Simulation summary

Ba8Ag2AsP [C2/m] was studied in HSE06 (remark: doubtful: it includes the strain energy of another functional's geometry), where its energy of mixing ΔE_mix (reference states: Ba4AgP and Ba4AgAs, both in space group P2/m) equals 0.196 meV/atom.